Calculated properties

| compound | space group | case | method | remark | ballistic conductance per unit width [G₀/nm] | ballistic Landauer conductance per cross-sectional area G/A [×10¹⁵ S/m²] | per-area ballistic conductance ratio (G/A)/(G/A)_bulk | relative conductivity σ/σ_bulk (constant-τ approximation, same τ for both) | G↑/(G↑ + G↓) in the ballistic limit (↑ = majority spin) [%] |
|---|---|---|---|---|---|---|---|---|---|
| Hf1 N1 | Fm-3m, no. 225 | unsupported 0.48-nm-thick nanosheet with (110) faces, made, 3-monolayer film, J ∥ [001], 300 K | RPBE on rescaled r2SCAN geometries | not checked against measurements | 3.43 | 0.550 | 0.528 | 0.215 | 52 |